{"formula": "hydroxylated monoclinic HfO2(-111), with 2.3 terminal OH and 2.3 bridging OH per nm²", "case": "surface O atom (bonded to H and Hf, and to W of the adsorbate; accepting an H bond from O, donating an H bond to O; 0.2 Å above the adsorbate-free surface's top heavy atom) beside reacted W(NtBu)2(NMe2)2 (turned into C12H31N4OW (with OH from the slab, on Hf and O)), coverage 0.57 per nm²", "xc": "r2SCAN on r2SCAN+rVV10 geometries", "remark": "other products may be lower", "initial-state Bader charge of O (no core hole) [e]": -1.32, "q_Bader(O) with the core hole (hole charge included) [e]": -0.91}
{"formula": "clean ZrN(100) surface", "case": "etch step *Zr + *NH2 + HCl(g) → *Zr-Cl + NH3(g) (HCl turning NH2 into NH3; once the site has reacted with 2 HCl), surface unit cell of 1.36 nm²", "xc": "rev-vdW-DF2//r2SCAN+rVV10", "remark": "not checked against measurements; a better way to the gas may need less", "ΔE_des of the gaseous product [eV]": 1.40}
{"formula": "monoclinic ZrO2", "sg": "P21/c", "case": "Cl on O's site next to Hf on Zr's site, charge +1, on the O site with 3 Zr at 2.05 to 2.16 Å, atom: O with 1 Hf at 2.03 Å and 3 Zr at 2.16 to 2.29 Å, 2.0 Å from the defect", "xc": "r²SCAN", "ground-state partial charge on oxygen from Bader analysis [e]": -1.33, "change in O Bader charge relative to the perfect crystal [e]": 0.03}
{"formula": "In-Ga-Zn oxide (amorphous, 3:1:1 metal atomic ratio)", "case": "Zn atom (with a share of the trapped electrons; neighbours O at 1.97, 2.00 and 2.04 Å; nearest metal In at 2.56 Å; 4.96 Å from the defect) at interstitial H (charge -1; as a hydroxyl; nearest metals Zn at 2.6 Å, In at 2.9 Å, In at 2.9 Å, Ga at 3.0 Å and In at 3.1 Å)", "xc": "r2SCAN ΔSCF", "remark": "not checked against measurements; a learned potential made the glass; it may ionize in a larger cell; metals trap two of the electrons, and in HSE06 such forms are almost never as stable as charge +1; without the cell's charged background, about 0.2 eV higher per unit of positive charge", "ΔE_B(Zn 2p) with respect to the pristine-film Zn average [eV]": -0.07}
{"formula": "bimolecular gas-phase exchange Hf(CH3)3F + Al(CH3)3 → Hf(CH3)4 + Al(CH3)2F", "xc": "ωB97X-D3(BJ)", "length of the reacting Hf–F bond in the first reactant [angstrom]": 1.91, "Mayer bond order (MBO) of the reactive Hf–F bond in the first reactant": 0.98, "q(Hf) (Hirshfeld, reactant 1) [e]": 0.84, "R_Al–C (reacting bond in reactant 2) [angstrom]": 1.96, "Al–C Mayer bond order in the second reactant (reacting bond)": 1.05, "Hirshfeld atomic charge q(Al) in the second reactant [e]": 0.59}
{"formula": "TiAlN2", "sg": "I4_1/amd, No. 141", "case": "S interstitial (S_i), another low-energy site, S kicks out an N and takes its site, S next to 3 Al, 3 Ti and 3 N, host N displaced off lattice sites, 0.07 Å from the nearest ideal N site", "xc": "r²SCAN", "partial charge on sulfur from Bader analysis [e]": -1.59, "Bader atomic volume of sulfur [Å^3]": 17.0}
{"formula": "Si", "case": "N-Se pair (NSi–SeSi), charge 0, spin 1/2, about C3v symmetry, nucleus: Si with 4 Si at 2.36 Å, 4.45 Å from the atom with the most spin, mean of 3 alike", "xc": "HSE", "remark": "the cell is far too small for this state; sensitive to the k-mesh; the isotropic part lacks core polarization", "²⁹Si isotropic hf coupling (A_xx + A_yy + A_zz)/3 [MHz]": -14.8, "anisotropic HF interaction constant b for ²⁹Si (defined by A∥ = a + 2b) [MHz]": 0.06}
{"formula": "α-Al2O3", "sg": "R-3c, No. 167", "case": "Co on the Al site (CoAl), μ_tot(q = -1) = 3 μB, μ_tot(q = -2) = 2 μB", "xc": "r2SCAN + one-dimensional multiphonon theory with HSE06 coupling", "remark": "such values missed their lab check badly, and real capture can be far faster", "σ_n(T = 300 K) for direct multiphonon capture of an electron at a defect of charge -1 [cm²]": 7.7e-18}
{"formula": "hydroxylated α-cristobalite SiO2(101) (single silanols, 4.9 OH/nm²)", "case": "band of the skeletal bend at CH bonded to two C and Hf (mixed with the bend of CH bonded to two C and Hf; skeletal bend at Hf bonded to five C, N and two O; the higher in wavenumber of 2 such; 2 modes per cell) at the reacting site before the step O-Hf(C5H5)(NMe2)(OH)* + H2O → O-Hf(C5H5)(OH)2* + HNMe2 (earlier: HfCp(NMe2)3 binds at O-H and loses NMe2 as HNMe2, then H2O replaces the grafted group's NMe2 with OH, releasing HNMe2), 1.6 nm² supercell", "xc": "GGA-PBEsol", "remark": "not checked against measurements; rough, from few k-points", "integrated IR absorption intensity per cell, summed over both in-plane polarisations [km/mol]": 1.3}
{"formula": "zircon-type HfSiO4", "case": "Re on the Hf site (ReHf)", "xc": "HSE", "remark": "spin-orbit coupling matters here, and is left out; less sure for a partly filled d or f shell; the host's gap may be too narrow", "acceptor level (0/1−) above E_v [eV]": 4.67, "acceptor level (0/1−) below E_c [eV]": 2.58, "double acceptor level (1−/2−) above E_v [eV]": 6.28, "double acceptor level (1−/2−) below E_c [eV]": 0.96}
{"formula": "GaN", "case": "Sc-vacancy pair (ScGa–VGa), charge 0, spin 3/2, about Cs symmetry, nucleus: Ga with 4 N at 1.93 to 1.94 Å, 1.94 Å from the atom with the most spin, mean of 2 alike", "xc": "HSE", "⁶⁹Ga nuclear quadrupole coupling eQV_zz/h [MHz]": 8.26, "asymmetry parameter η": 0.33, "site spin magnetisation (Voronoi-cell integration) [electrons]": -0.001, "l = 0 projected spin population in the atom's PAW sphere [electrons]": -0.005, "p-orbital spin population in the atom's PAW sphere [electrons]": -0.009, "d-orbital spin population in the atom's PAW sphere [electrons]": 0.010}
{"formula": "(0001) face of wurtzite-structure ZnO after hydroxylation, carrying 5.6 OH bridges per nm²", "case": "surface Zn atom (bonded to 4 O; 1.3 Å below the adsorbate-free surface's top heavy atom; one of 2 alike) beside intact adsorbed N2H4, adsorption density 0.92 nm⁻²", "xc": "HSE06 ΔSCF on r2SCAN+rVV10 geometries", "remark": "the slab has an unscreened polarization field; the slab's own field lowers the top's lines by roughly 0.2 eV against the substrate's; a bond of the surface opens", "Zn 2p3/2 BE shift from the substrate signal [eV]": 0.60}
{"formula": "6-layer stack of BN in Ab Bc Ca Ab Ca Ab stacking", "case": "stacking listed bottom to top, anions in uppercase", "xc": "r2SCAN+rVV10", "remark": "not checked against measurements", "interlayer binding energy per unit area per interface [meV Å⁻²]": 21.71}
{"formula": "SiH3Cl adsorbed on Si-terminated tetragonal WSi2(112) precovered with 9.6 Si per nm²", "case": "1.24 nm² cell", "xc": "optB88-vdW//rev-vdW-DF2", "remark": "the same calculation in rev-vdW-DF2 missed its lab check on clean surfaces", "surface binding energy of the adsorbate, E_b (negative if bound) [eV]": -0.64, "ΔΔE_ads vs. clean surface (positive = weaker binding) [eV]": -0.25}
{"formula": "amorphous In-Ga-Zn oxide (In:Ga:Zn = 2:3:1)", "case": "O atom (neighbours Ga at 1.98 Å (which has 4 O), In at 2.16 Å (6 O), In at 2.33 Å (5 O), In at 2.56 Å (6 O); 2.78 Å from the defect) at interstitial H (charge -1; as H on metal; nearest metals Ga at 1.7 Å, In at 2.2 Å, Ga at 2.8 Å, Zn at 2.9 Å and In at 3.0 Å)", "xc": "r²SCAN", "remark": "such values missed their lab check; a learned potential made the glass; usually not the lowest form at this charge; includes a lasting rearrangement of the glass", "nuclear quadrupole coupling constant C_Q of ¹⁷O [MHz]": 2.93, "electric field gradient asymmetry parameter": 0.63}
{"formula": "As substituting for In near the interface of HfO2 with In-terminated InAs(001)", "case": "0.1 Å into the amorphous HfO2 from interface 2, the lower cation-terminated (001) face of InAs against HfO2, at a site bonded to 2 As + 3 O", "xc": "TASK", "remark": "one site in one model; shallow levels aren't counted; includes a wider rearrangement of the stack", "sole stable charge state within the InAs band gap [e]": 0.00}
{"formula": "hexagonal La2O3", "sg": "P-3m1, No. 164", "case": "Mn on the La site (MnLa), charge 0, spin 2, about C1 symmetry, nucleus: O with 1 Mn at 1.93 Å and 3 La at 2.40 to 2.43 Å, 1.93 Å from the atom with the most spin", "xc": "DD-PBE0 on HSE06 geometries", "¹⁷O A_iso [MHz]": -0.30, "¹⁷O dipolar hyperfine coupling T (A∥ = a_iso + 2T) [MHz]": 1.99, "oxygen-17 quadrupole coupling constant (QCC) [MHz]": -3.08, "site spin magnetisation (Voronoi-cell integration) [electrons]": 0.025}
{"formula": "vacancy on the Si site near the interface of the HfO2/SiO2 layers on Si(110)", "case": "interface 1 (upper (110) face of Si, against SiO2), 6.5 Å into the Si, site coordinated by 4 Si, E_F at VBM of Si, Si reference", "xc": "r²SCAN", "remark": "one site in one model; a nearby site is lower; a lower state of another sort isn't counted; a broken-symmetry spin state; not checked against measurements", "formation energy for a defect charge of 0 [eV]": 3.50}
{"formula": "reactant complex (RC) for the ligand-exchange reaction Ti(CH3)Cl3 + AlH(CH3)2 → TiH(CH3)Cl2 + Al(CH3)2Cl in the gas phase", "case": "multiplicity = 1", "xc": "ωB97X-D3(BJ)", "entropy relative to the separated reactants at 298 K and 1 bar [J/(mol K)]": -178.3, "r(Ti–Al) for the extra bond linking the two reactants [angstrom]": 2.81, "Mayer bond order (MBO) of the additional Ti–Al bond linking the reactants": 0.29, "r(C–Al) for the extra bond linking the two reactants [angstrom]": 2.18, "Mayer bond order (MBO) of the additional C–Al bond linking the reactants": 0.45, "r(H–Al) for the extra bond linking the two reactants [angstrom]": 2.00}
{"formula": "InN(000-1) surface with hydrogen adatoms", "case": "reaction H* + H* → H2(g) (recombinative desorption) at two neighbouring top atoms (N-H and N-H), 0.75 ML H coverage, 1.30 nm² surface cell", "xc": "RPBE//r2SCAN+rVV10", "remark": "not checked against measurements; its electronic state is in doubt", "pre-desorption reaction energy (to adsorbed products) [eV]": 4.52, "energy of desorption of the gaseous product [eV]": -0.03}
{"formula": "aqueous [Fe(C3H2O4)(OH)(H2O)2]⁻", "case": "trigonal bipyramidal, quintet, ligand bound by 2 carboxyl O; ligand, in any protonation state: malonate", "xc": "B3LYP-D4/C-PCM with no outer waters", "Fe–O(carboxy) bond length, shortest [angstrom]": 2.060, "longest bond distance between Fe and a carboxyl O of the ligand [angstrom]": 2.132, "Fe–OH bond length [angstrom]": 1.928, "shortest Fe–O(water) distance [angstrom]": 2.163, "maximum Fe–O(water) bond length [angstrom]": 2.240}
{"formula": "AlN", "case": "Co on the Al site (CoAl), μ_tot(q = +1) = 5 μB, μ_tot(q = 0) = 4 μB", "xc": "DD-r2SCAN", "ΔQ (+1/0) [amu^½ Å]": 0.70, "ΔR_max between charge states +1 and 0 [angstrom]": 0.06}
{"formula": "PbZrO3", "sg": "Pbam, No. 55", "case": "Mn interstitial (Mn_i), chemical potentials referenced to the elemental phases", "xc": "r2SCAN with HSE06 band edges", "remark": "a lower state may be missing; not checked against measurements", "formation energy (E_F = E_g/2) [eV]": -0.80, "energetically most favorable charge state, Fermi level halfway between VBM and CBM [e]": 3}
{"formula": "ZrN/Al0.75Y0.25N/ZrN stack in short circuit ((0001)-oriented wurtzite film, N-terminated (111) electrodes)", "case": "8 cation planes, ordered alloy with zigzag chains of the minority cation, rock-salt ZrN strained to the film, single domain, planes counted from the interface the polarization points away from", "xc": "r2SCAN+rVV10", "remark": "not checked against measurements; an electrode reconstructed; an interface reacted", "DOS(E_F) of cation plane 1 [per eV per cation]": 0.0025, "DOS(E_F) of cation plane 2 [per eV per cation]": 4.8e-05, "DOS(E_F) of cation plane 3 [per eV per cation]": 1.2e-05, "DOS(E_F) of cation plane 4 [per eV per cation]": 4.8e-06, "DOS(E_F) of cation plane 5 [per eV per cation]": 1.9e-05, "DOS(E_F) of cation plane 6 [per eV per cation]": 0.00013}
{"formula": "tetragonal Hf0.5Zr0.5O2 (P42/nmc) with cation sites 3.12% occupied by Ca and O sites 1.56% vacant for compensation and 1.56% vacant uncompensated", "case": "fully relaxed, single Zr16Hf15CaO62 SQS", "xc": "GGA-PBEsol", "remark": "not checked against measurements", "average ion-clamped dielectric constant ε_∞": 5.57}
{"formula": "GeH2(SiH3)-H + H2O2 + HF in water, oxidation at the Ge-H bond (cluster model of SiGe)", "case": "1 mol dm⁻³ preassociated etchant, 3 further water molecules treated explicitly, oxidation in one elementary step", "xc": "ωB97M-V/SMD//B3LYP-D4", "remark": "this method missed its lab check; probably too high, as this functional overestimates saddles with a long O-O bond", "electronic energy of the transition state relative to the separated reactants (Ge-O forms, H-O forms, Ge-H breaks, O-O breaks and H transfer) [kJ/mol]": 117.7}
{"formula": "Al7BN8", "sg": "Cm, No. 8", "case": "W interstitial (W_i), chemically ordered alloy", "xc": "DD-RSH-CAM", "remark": "this charge state isn't settled", "nearest-neighbour distance d_NN of W (neighbour: N), charge +6 [angstrom]": 1.77, "nearest-neighbour distance d_NN of W (neighbour: N), charge +5 [angstrom]": 1.76, "nearest-neighbour distance d_NN of W (neighbour: N), charge +2 [angstrom]": 1.95, "nearest-neighbour distance d_NN of W (neighbour: B), charge +1 [angstrom]": 1.90, "nearest-neighbour distance d_NN of W (neighbour: B), charge 0 [angstrom]": 1.84, "nearest-neighbour distance d_NN of W (neighbour: B), charge -1 [angstrom]": 1.85}
{"formula": "gas-phase activation of PH3 by Rh(acac)(CO) to give the oxidative-addition product RhH(acac)(PH2)(CO)", "case": "acac: acetylacetonate", "xc": "ωB97X-D3(BJ)", "remark": "the bond is only partly broken in the product", "P···H separation in the product after cleavage of this bond [angstrom]": 1.73, "MBO of the broken P–H bond in the product": 0.45, "Rh-P distance in the product (new bond) [angstrom]": 2.32, "Mayer bond order of the product's new rhodium–phosphorus bond": 0.81, "Rh-H distance in the product (new bond) [angstrom]": 1.59, "Mayer bond order of the product's new rhodium–hydrogen bond": 0.56}
{"formula": "vacant O site with 2 N occupying 2 adjacent O sites, near the amorphous HfO2/amorphous Al2O3 interface", "case": "in the amorphous Al2O3, 0.1 Å away from interface 1", "xc": "HSE", "remark": "one site in one model", "total spin magnetic moment (q = +6) [Bohr magnetons]": 0.00}
{"formula": "a 2-atom Zn cluster on monolayer 1T-PtSe2", "case": "lowest form found, unreacted with the surface", "xc": "HSE06+D3(BJ)//r2SCAN+rVV10", "remark": "the same calculation in r2SCAN+rVV10 missed its lab check", "island binding energy per atom with respect to well-separated adatoms (> 0 if bound) [eV]": 0.13, "energy cost of splitting off one atom as an isolated adatom [eV]": 0.26, "average energy per atom needed to remove all atoms of the cluster from the surface to vacuum as free atoms [eV]": 0.46}
{"formula": "antiparallel bilayer of GaSe-type InS on ZrSe2 in AbC AccA stacking", "case": "registry given bottom first, anions in caps, strained to a shared lattice constant a", "xc": "HSE06-D3(BJ) on r2SCAN+rVV10 geometries", "remark": "not checked against measurements", "potential step (top vacuum minus bottom vacuum) [mV]": -28.4}
{"formula": "amorphous SnO2", "case": "reaction Sn-O + CH3OH → Sn-OCH3 + H-O of one molecule with one Sn-O bond, lowest found in a search over such bonds", "xc": "r2SCAN on r2SCAN+rVV10 geometries", "remark": "barely checked against measurements; a learned potential made the glass; probably about 0.2 eV too low, to judge by coupled cluster on molecules; the search is unsure in glasses with a metal; the molecule may have easier ways to react; the attacked bond doesn't fully break", "transition-state energy relative to the gas-phase molecule and pristine glass [eV]": 1.66}